Calculated properties

## ordered Sc0.75Al0.25N (Cmmm, no. 65)
PBEsol+SOC results
theoretical bandgap energy: 0.19 eV

## alpha′-Ag3In (Pm-3m, no. 221), +1% strain along [111], no Poisson relaxation
hybrid DFT (HSE06) results
theoretical bandgap energy: 0.00 eV

## Mg4RhAg intermetallic (P4/mmm, no. 123)
N12 results
theoretical bandgap energy: 0.00 eV

## bcc molybdenum, (111) biaxial strain, ε_∥ = +1.6%, ε_⊥ = 0
OFR2 results
theoretical bandgap energy: 0.00 eV
measured: unstrained Mo (Im-3m): band gap 0 eV (a metal, no gap)

## GaAlNAs (Cc, no. 9), fixed GaAlNP cell
hybrid DFT (HSE06) results
theoretical bandgap energy: 2.10 eV

## monoclinic barium bismuthate (C2/m, no. 12), under biaxial strain of -2% in the (001) plane
hybrid DFT (HSE06) results
theoretical bandgap energy: 0.76 eV

## ordered HgSe0.75Te0.25 (Pmm2, no. 25)
WC results
theoretical bandgap energy: 0.00 eV

## ZnAlPSe (R3m, no. 160), under biaxial strain of +0.8% in the (0001) plane
r²SCAN0 results
theoretical bandgap energy: 3.82 eV

## HfAg5 (P-62m)
hybrid DFT (HSE06) results
theoretical bandgap energy: 0.00 eV

## YScCu2Ga2 intermetallic (P-3m1, no. 164), at 3 gigapascals
hybrid DFT (HSE06) results
theoretical bandgap energy: 0.00 eV

## ringwoodite (magnesium orthosilicate), under biaxial strain of -1.2% in the (001) plane
PBE0-1/3 results
theoretical bandgap energy: 8.79 eV
measured: unstrained Mg2SiO4 (forsterite, Pnma): band gap 8.7 eV (300 K, normal-incidence specular reflectance)

## Mg2ScAg intermetallic (P4mm, no. 99), fixed Mg2ScCu cell
r²SCAN+SOC results
theoretical bandgap energy: 0.00 eV

## Ba3W2O9 (R-3m)
r²SCAN+D3(BJ) results
theoretical bandgap energy: 3.17 eV

## Ti3Mo3IrCu intermetallic (R3, no. 146)
HSE12 results
theoretical bandgap energy: 0.00 eV

## Ba2IrZnO6 (barium iridium zinc oxide) (Fm-3m, no. 225), (001) biaxial strain, ε_∥ = +2%, ε_⊥ = 0
DFT-LDA results
remark: not the ground state
theoretical bandgap energy: 0.00 eV

## ordered Cs0.25Rb0.75Br0.75I0.25 (Amm2, no. 38)
hybrid DFT (HSE06) results
theoretical bandgap energy: 4.92 eV

## ordered Hf0.5Zr0.5As0.5P0.5 (R3m, no. 160)
LAK results
theoretical bandgap energy: 0.00 eV

## CaScCu2Pb2 intermetallic (P-3m1, no. 164), under biaxial strain of +1.5% in the (0001) plane
hybrid DFT (HSE06) results
theoretical bandgap energy: 0.00 eV

## CaRu2BGe2 (P4/mmm, no. 123)
hybrid DFT (HSE06) results
theoretical bandgap energy: 0.00 eV

## BeHgGeSe4 (I-4, no. 82)
hybrid DFT (HSE06) results
theoretical bandgap energy: 1.73 eV

## Mo4WRu intermetallic (P4/mmm, no. 123)
hybrid DFT (HSE06) results
theoretical bandgap energy: 0.00 eV

## BeHgZnS3 (beryllium mercury zinc sulfide) (Imm2, no. 44)
TASK results
theoretical bandgap energy: 2.47 eV

## ordered Zr3Mo0.5W1.5 (Amm2, no. 38)
DFT (r2SCAN) results
theoretical bandgap energy: 0.00 eV

## ordered InOCl0.5Br0.5 (Pmm2, no. 25)
HSE06+D3(BJ) results
theoretical bandgap energy: 3.48 eV